DFT results

Ba2TcSi7O18 in P312, #149
functional: the spin-polarised Bethe-Salpeter equation (on G0W0's levels from HSE06)
energy of the lowest d-d exciton by the Bethe-Salpeter equation: 3.54 eV